Relaxed structures from a DFT study of the As vacancy at the As core of the Lomer edge dislocation in GaAs (F-43m)

They can include metastable forms and reference structures, such as a clean host or a free molecule. Learned potentials proposed many of the starting structures, and made any amorphous part.

The defect in the dipole's cell (As279Ga280, net moment 1 μB), relaxed in r2SCAN:
559
Lattice="19.9079 -20.1493 -2.0116 19.9108 20.1493 1.9971 0 0 16.0337" pbc="T T T"
Ga 19.877 -17.999 -0.008
As 21.997 -16.57 -0.009
As 17.971 -16.518 -0.012
Ga 20.43 -12.253 -0.008
Ga 24.425 -12.285 -0.01
Ga 16.535 -12.146 -0.003
Ga 12.603 -12.008 0.045
As 26.507 -10.885 -0.011
As 18.522 -10.757 -0.007
As 22.445 -10.814 -0.01
As 10.613 -10.67 0.002
As 14.612 -10.705 0.005
Ga 8.632 -6.671 0.003
Ga 12.598 -6.671 0.001
Ga 16.492 -6.572 -0.002
Ga 20.369 -6.475 -0.008
Ga 24.384 -6.461 -0.01
Ga 28.472 -6.372 -0.013
Ga 32.578 -6.374 -0.014
As 10.614 -5.36 0
As 6.727 -5.221 0
As 14.504 -5.223 -0.002
As 18.351 -5.044 -0.006
As 22.321 -5.025 -0.008
As 26.364 -4.964 -0.009
As 34.69 -4.971 -0.014
As 30.526 -4.846 -0.013
Ga 9.399 -1.234 -0.001
Ga 11.835 -1.235 0
Ga 5.548 -0.82 0.001
Ga 15.686 -0.82 -0.004
Ga 1.532 -0.74 0.002
Ga 19.704 -0.739 -0.003
Ga 23.749 -0.684 -0.001
Ga 37.312 -0.694 -0.013
Ga 33.223 -0.611 -0.016
Ga 27.877 -0.538 -0.01
Ga 31.944 2.85 1.892
As 19.541 -19.406 1.998
Ga 18.256 -15.105 1.989
Ga 22.237 -15.144 1.992
As 20.301 -13.681 1.992
As 24.331 -13.741 1.993
As 16.441 -13.526 1.993
Ga 18.526 -9.362 1.997
Ga 22.453 -9.366 1.994
Ga 26.499 -9.392 1.992
Ga 30.524 -9.401 1.99
Ga 10.613 -9.327 2.006
Ga 14.614 -9.349 2.003
As 8.604 -8.015 2.006
As 12.622 -8.016 2.003
As 16.566 -7.946 2.001
As 20.467 -7.901 1.996
As 24.464 -7.926 1.993
As 28.511 -7.873 1.991
Ga 10.616 -4.027 2.004
Ga 6.845 -3.86 2.005
Ga 14.388 -3.861 2.003
Ga 18.163 -3.628 1.998
Ga 22.14 -3.591 1.995
Ga 26.243 -3.496 1.991
Ga 34.819 -3.509 1.989
Ga 30.519 -3.341 1.988
As 8.792 -2.509 2.003
As 12.441 -2.512 2.003
As 5.118 -2.214 2.005
As 16.115 -2.214 1.999
As 20.053 -2.151 1.998
As 24.07 -2.112 1.995
As 36.986 -2.116 1.988
As 28.238 -1.987 1.981
As 32.82 -2.005 1.992
Ga 8.171 1.911 2.003
Ga 13.066 1.91 2
Ga 4.021 2.1 2.004
Ga 17.222 2.1 1.998
Ga 21.29 2.154 1.997
Ga 25.34 2.231 1.997
Ga 35.772 2.216 1.982
As 10.617 3.106 2
As 6.22 3.466 2.002
As 15.017 3.464 1.999
As 19.156 3.578 1.998
As 23.203 3.634 2
As 27.021 3.973 2.01
As 34.098 3.952 1.983
Ga 8.597 7.718 2
Ga 12.634 7.717 1.998
Ga 16.713 7.863 1.998
Ga 20.707 7.896 1.998
Ga 24.594 8.009 2.002
Ga 28.519 8.169 2.042
As 10.616 9.242 1.998
As 14.632 9.264 1.998
As 18.692 9.334 1.998
As 22.61 9.398 1.997
As 26.508 9.463 2.002
Ga 24.647 13.583 1.999
Ga 16.761 13.683 1.998
Ga 20.773 13.674 1.998
As 18.822 15.123 1.997
As 22.788 15.109 1.998
Ga 29.375 3.247 2.144
Ga 30.394 5.275 3.798
As 31.766 1.427 3.946
As 29.303 1.474 3.947
As 32.377 6.692 3.949
Ga 19.941 -18.003 4.001
As 22.036 -16.566 3.999
As 18.063 -16.514 3.999
Ga 20.426 -12.254 3.996
Ga 24.424 -12.285 3.996
Ga 12.565 -12.063 3.951
Ga 16.527 -12.149 3.996
As 26.506 -10.885 3.995
As 18.516 -10.76 3.998
As 22.443 -10.815 3.996
As 10.613 -10.674 4.006
As 14.582 -10.738 3.976
Ga 8.632 -6.674 4.01
Ga 12.597 -6.674 4.006
Ga 16.493 -6.572 4.003
Ga 20.369 -6.475 3.999
Ga 24.384 -6.46 3.995
Ga 28.472 -6.371 3.993
Ga 32.577 -6.373 3.992
As 10.614 -5.362 4.008
As 6.727 -5.223 4.009
As 14.503 -5.225 4.006
As 18.352 -5.044 4.002
As 22.321 -5.025 3.998
As 26.365 -4.963 3.991
As 34.689 -4.97 3.99
As 30.525 -4.844 3.99
Ga 9.399 -1.235 4.008
Ga 11.835 -1.236 4.008
Ga 5.548 -0.821 4.008
Ga 15.686 -0.82 4.002
Ga 1.532 -0.741 4.006
Ga 19.705 -0.74 3.999
Ga 23.749 -0.685 3.992
Ga 37.312 -0.692 3.987
Ga 33.213 -0.565 3.979
Ga 27.858 -0.533 3.959
As 7.746 0.529 4.008
As 13.487 0.528 4.005
As 3.668 0.694 4.009
As 17.566 0.694 4.003
As 21.605 0.744 4.003
As 25.65 0.827 4.007
As 35.414 0.82 3.994
Ga 10.615 4.632 4.002
Ga 6.392 4.91 4.004
Ga 14.837 4.908 4.001
Ga 18.895 5.003 3.998
Ga 22.864 5.044 3.996
Ga 26.668 5.335 3.989
Ga 34.327 5.314 3.984
As 8.575 6.212 4.003
As 12.653 6.21 4.002
As 16.802 6.407 4.001
As 20.824 6.469 4
As 24.654 6.641 4.007
As 28.547 6.801 4.007
Ga 14.641 10.756 4.001
Ga 18.688 10.781 4.002
Ga 22.611 10.79 4.003
Ga 26.518 10.81 4.007
As 16.677 12.22 4.001
As 24.567 12.212 4.004
As 12.629 12.275 4.001
As 20.67 12.25 4.002
Ga 22.98 16.523 4.002
Ga 19.007 16.555 4.001
As 21.09 18 4.001
As 19.551 -19.406 6.004
Ga 18.288 -15.097 6.003
Ga 22.254 -15.142 6.003
As 20.324 -13.673 6.003
As 24.343 -13.737 6.002
As 16.472 -13.52 6.005
Ga 14.6 -9.371 5.983
Ga 18.524 -9.365 6.002
Ga 22.451 -9.366 5.999
Ga 26.499 -9.392 5.999
Ga 30.524 -9.402 5.998
Ga 10.617 -9.335 6.013
As 8.607 -8.022 6.012
As 12.622 -8.02 6.009
As 16.555 -7.96 5.996
As 20.465 -7.902 6.002
As 24.463 -7.926 5.998
As 28.511 -7.873 5.997
Ga 10.616 -4.03 6.013
Ga 6.845 -3.862 6.013
Ga 14.389 -3.863 6.01
Ga 18.161 -3.63 6.006
Ga 22.14 -3.589 6
Ga 26.242 -3.491 5.984
Ga 34.818 -3.504 5.987
Ga 30.523 -3.341 5.991
As 8.792 -2.512 6.012
As 12.44 -2.514 6.012
As 5.119 -2.215 6.013
As 16.114 -2.215 6.007
As 20.052 -2.151 6.004
As 24.069 -2.107 5.997
As 36.985 -2.112 5.992
As 28.245 -1.975 5.967
As 32.816 -1.996 5.979
Ga 8.18 1.911 6.011
Ga 13.053 1.91 6.008
Ga 4.048 2.099 6.012
Ga 17.185 2.098 6.006
Ga 21.2 2.145 6.008
Ga 25.147 2.218 6.01
Ga 35.91 2.211 5.997
Ga 28.804 2.679 6.026
Ga 32.243 2.703 5.992
As 10.615 3.107 6.008
As 6.235 3.467 6.01
As 14.996 3.466 6.007
As 19.104 3.582 6.006
As 23.075 3.636 6.007
As 26.782 3.945 5.995
As 34.274 3.939 5.992
As 30.513 4.3 6.005
Ga 8.596 7.718 6.007
Ga 12.633 7.717 6.006
Ga 16.713 7.863 6.004
Ga 20.708 7.895 6.004
Ga 24.595 8.009 6.013
Ga 28.534 8.15 6.008
As 10.615 9.242 6.005
As 14.632 9.263 6.005
As 18.692 9.333 6.005
As 22.611 9.398 6.008
As 26.517 9.45 6.001
Ga 24.646 13.583 6.007
Ga 16.761 13.684 6.004
Ga 20.772 13.674 6.006
As 18.821 15.123 6.004
As 22.787 15.109 6.007
Ga 19.948 -18.005 8.008
As 22.041 -16.566 8.007
As 18.071 -16.514 8.007
Ga 24.43 -12.283 8.006
Ga 20.439 -12.249 8.007
Ga 16.545 -12.144 8.008
Ga 12.628 -11.981 8.011
As 26.509 -10.882 8.004
As 18.53 -10.754 8.009
As 22.452 -10.81 8.006
As 10.614 -10.677 8.019
As 14.634 -10.685 8.013
Ga 8.633 -6.68 8.017
Ga 12.6 -6.679 8.015
Ga 16.483 -6.589 8.007
Ga 20.368 -6.476 8.006
Ga 24.383 -6.459 7.999
Ga 28.47 -6.373 8
Ga 32.579 -6.375 7.998
As 10.616 -5.367 8.016
As 6.73 -5.227 8.017
As 14.503 -5.228 8.014
As 18.343 -5.055 8.007
As 22.319 -5.024 8.005
As 26.364 -4.96 7.991
As 34.689 -4.968 7.992
As 30.525 -4.848 7.992
Ga 9.399 -1.236 8.015
Ga 11.834 -1.238 8.015
Ga 5.552 -0.821 8.016
Ga 15.68 -0.823 8.011
Ga 1.539 -0.743 8.015
Ga 19.693 -0.746 8.01
Ga 23.734 -0.695 8.007
Ga 37.319 -0.697 7.999
Ga 27.826 -0.623 8.001
Ga 33.226 -0.619 7.999
As 7.749 0.529 8.015
As 13.483 0.529 8.012
As 3.675 0.694 8.016
As 17.557 0.693 8.01
As 21.588 0.742 8.011
As 25.629 0.819 8.009
As 35.424 0.818 7.998
As 29.279 1.341 8.022
As 31.766 1.345 7.987
Ga 10.616 4.633 8.012
Ga 6.4 4.911 8.014
Ga 14.832 4.909 8.011
Ga 18.886 5.006 8.01
Ga 22.851 5.052 8.01
Ga 26.676 5.301 8.003
Ga 34.37 5.303 7.997
Ga 30.521 5.578 8.019
As 8.579 6.213 8.012
As 12.651 6.212 8.011
As 16.796 6.411 8.01
As 20.814 6.475 8.011
As 24.664 6.63 8.014
As 28.513 6.834 8.022
As 32.529 6.83 8.005
Ga 14.641 10.755 8.008
Ga 18.688 10.781 8.009
Ga 22.611 10.789 8.012
Ga 26.522 10.803 8.006
As 16.677 12.22 8.007
As 20.671 12.25 8.01
As 24.571 12.207 8.009
As 12.629 12.275 8.007
Ga 22.982 16.521 8.012
Ga 19.006 16.557 8.007
As 21.092 18 8.009
As 19.553 -19.407 10.011
Ga 18.291 -15.099 10.011
Ga 22.256 -15.142 10.012
As 20.326 -13.673 10.012
As 24.344 -13.737 10.011
As 16.475 -13.522 10.011
Ga 14.611 -9.355 10.03
Ga 18.529 -9.362 10.015
Ga 22.456 -9.362 10.011
Ga 26.499 -9.391 10.009
Ga 30.524 -9.401 10.007
Ga 10.616 -9.334 10.02
As 8.608 -8.02 10.027
As 12.623 -8.019 10.024
As 16.565 -7.95 10.025
As 20.469 -7.898 10.013
As 24.467 -7.92 10.008
As 28.511 -7.872 10.006
Ga 10.616 -4.031 10.018
Ga 6.846 -3.863 10.02
Ga 14.388 -3.865 10.018
Ga 18.157 -3.636 10.012
Ga 22.133 -3.595 10.012
Ga 26.223 -3.521 10.008
Ga 34.829 -3.522 10.002
Ga 30.525 -3.367 10.004
As 8.793 -2.512 10.018
As 12.441 -2.515 10.019
As 5.121 -2.215 10.02
As 16.112 -2.216 10.015
As 20.045 -2.156 10.013
As 24.062 -2.117 10.011
As 36.99 -2.118 10.003
As 28.225 -2.029 10.003
As 32.826 -2.028 10
Ga 8.182 1.911 10.019
Ga 13.051 1.91 10.016
Ga 4.052 2.098 10.02
Ga 17.181 2.097 10.014
Ga 21.193 2.144 10.014
Ga 25.131 2.203 10.016
Ga 35.921 2.203 10.002
Ga 28.785 2.674 10.025
Ga 32.26 2.673 9.992
As 10.616 3.107 10.017
As 6.238 3.468 10.018
As 14.994 3.467 10.016
As 19.099 3.583 10.015
As 23.069 3.635 10.015
As 26.768 3.934 10.013
As 34.279 3.929 10.001
As 30.523 4.264 10.012
Ga 8.599 7.719 10.016
Ga 12.633 7.718 10.015
Ga 16.711 7.865 10.014
Ga 20.703 7.899 10.015
Ga 24.595 8.005 10.017
Ga 28.509 8.171 10.022
As 10.616 9.243 10.014
As 14.63 9.265 10.014
As 18.689 9.336 10.015
As 22.61 9.396 10.016
As 26.503 9.468 10.021
Ga 24.654 13.572 10.019
Ga 16.762 13.684 10.01
Ga 20.774 13.674 10.015
As 18.823 15.124 10.011
As 22.793 15.102 10.016
Ga 19.945 -18.006 12.015
As 22.038 -16.567 12.016
As 18.068 -16.516 12.015
Ga 20.433 -12.252 12.018
Ga 24.427 -12.284 12.016
Ga 16.541 -12.149 12.017
Ga 12.597 -12.016 12.037
As 26.508 -10.883 12.014
As 18.525 -10.756 12.019
As 22.448 -10.811 12.015
As 10.617 -10.672 12.036
As 14.613 -10.712 12.043
Ga 8.633 -6.672 12.028
Ga 12.598 -6.672 12.026
Ga 16.492 -6.572 12.026
Ga 20.37 -6.474 12.019
Ga 24.383 -6.462 12.017
Ga 28.469 -6.376 12.012
Ga 32.58 -6.378 12.01
As 10.615 -5.36 12.025
As 6.728 -5.222 12.026
As 14.504 -5.224 12.024
As 18.351 -5.044 12.022
As 22.321 -5.023 12.019
As 26.363 -4.965 12.02
As 34.692 -4.976 12.009
As 30.525 -4.854 12.012
Ga 9.4 -1.237 12.023
Ga 11.835 -1.238 12.023
Ga 5.553 -0.822 12.024
Ga 15.68 -0.823 12.02
Ga 1.54 -0.745 12.024
Ga 19.693 -0.747 12.018
Ga 23.734 -0.697 12.018
Ga 37.321 -0.701 12.008
Ga 27.827 -0.63 12.009
Ga 33.23 -0.631 12.007
As 7.749 0.529 12.023
As 13.483 0.529 12.02
As 3.675 0.694 12.024
As 17.557 0.693 12.018
As 21.588 0.741 12.017
As 25.629 0.817 12.019
As 35.426 0.814 12.004
As 29.278 1.337 12.025
As 31.768 1.331 11.988
Ga 10.616 4.633 12.021
Ga 6.401 4.911 12.023
Ga 14.832 4.909 12.02
Ga 18.887 5.006 12.02
Ga 22.851 5.05 12.02
Ga 26.676 5.297 12.021
Ga 34.377 5.297 12.006
Ga 30.525 5.579 12
As 8.58 6.214 12.021
As 12.652 6.213 12.02
As 16.797 6.411 12.019
As 20.816 6.475 12.019
As 24.666 6.628 12.021
As 28.516 6.828 12.028
As 32.535 6.826 12.016
Ga 14.642 10.756 12.018
Ga 18.689 10.782 12.019
Ga 22.614 10.788 12.021
Ga 26.53 10.796 12.037
As 16.678 12.222 12.016
As 20.673 12.25 12.02
As 24.577 12.202 12.03
As 12.63 12.276 12.016
Ga 22.984 16.521 12.018
Ga 19.011 16.553 12.017
As 21.094 17.998 12.016
As 19.54 -19.406 14.019
Ga 18.277 -15.105 14.024
Ga 22.246 -15.145 14.023
As 20.315 -13.678 14.022
As 24.337 -13.74 14.02
As 16.471 -13.52 14.022
Ga 14.61 -9.35 14.038
Ga 18.526 -9.362 14.024
Ga 22.453 -9.366 14.021
Ga 26.499 -9.392 14.018
Ga 30.524 -9.402 14.017
Ga 10.615 -9.324 14.038
As 8.605 -8.014 14.032
As 12.622 -8.013 14.03
As 16.564 -7.948 14.029
As 20.467 -7.9 14.022
As 24.463 -7.926 14.02
As 28.511 -7.874 14.017
Ga 10.616 -4.027 14.03
Ga 6.845 -3.859 14.03
Ga 14.389 -3.861 14.028
Ga 18.163 -3.626 14.025
Ga 22.14 -3.589 14.024
Ga 26.239 -3.5 14.027
Ga 34.826 -3.519 14.013
Ga 30.523 -3.353 14.014
As 8.792 -2.509 14.028
As 12.441 -2.511 14.029
As 5.119 -2.212 14.03
As 16.114 -2.213 14.025
As 20.053 -2.148 14.026
As 24.07 -2.108 14.027
As 36.987 -2.115 14.015
As 28.243 -1.996 14.032
As 32.824 -2.024 14.014
Ga 8.181 1.911 14.028
Ga 13.053 1.91 14.024
Ga 4.05 2.098 14.028
Ga 17.186 2.098 14.022
Ga 21.199 2.143 14.021
Ga 25.139 2.209 14.023
Ga 35.919 2.2 14.007
Ga 32.271 2.647 13.993
As 10.616 3.107 14.026
As 6.236 3.467 14.027
As 14.997 3.466 14.024
As 19.104 3.582 14.024
As 23.075 3.635 14.024
As 26.782 3.933 14.026
As 34.277 3.926 14.006
As 30.519 4.228 13.989
Ga 8.598 7.719 14.026
Ga 12.635 7.717 14.025
Ga 16.716 7.863 14.025
Ga 20.711 7.895 14.026
Ga 24.602 8 14.026
Ga 28.548 8.136 14.045
As 10.617 9.243 14.024
As 14.634 9.264 14.023
As 18.695 9.334 14.024
As 22.618 9.394 14.025
As 26.529 9.439 14.048
Ga 24.647 13.584 14.026
Ga 16.764 13.681 14.022
Ga 20.773 13.675 14.023
As 18.822 15.124 14.022
As 22.788 15.11 14.024
Ga 28.777 2.628 14.061
Ga 30.531 5.54 15.949
As 7.746 0.53 16.032
As 13.487 0.529 16.028
As 3.668 0.695 16.033
As 17.566 0.694 16.026
As 21.605 0.744 16.025
As 25.653 0.821 16.021
As 35.408 0.811 16.007
As 31.741 1.337 15.982
Ga 10.617 4.633 16.031
Ga 6.396 4.909 16.032
Ga 14.839 4.908 16.03
Ga 18.9 5.003 16.032
Ga 22.872 5.043 16.036
Ga 26.672 5.287 16.043
Ga 34.388 5.283 16.017
As 8.578 6.212 16.03
As 12.655 6.211 16.029
As 16.806 6.407 16.029
As 20.831 6.469 16.031
As 24.675 6.631 16.032
Ga 14.642 10.755 16.027
Ga 18.689 10.781 16.028
Ga 22.612 10.79 16.027
Ga 26.521 10.811 16.035
As 16.678 12.22 16.027
As 24.569 12.212 16.028
As 12.63 12.274 16.027
As 20.671 12.25 16.027
Ga 22.981 16.525 16.029
Ga 19.009 16.556 16.027
As 21.091 18.002 16.027
As 29.284 1.471 16.149
As 28.535 6.79 16.092
As 32.526 6.786 16.079
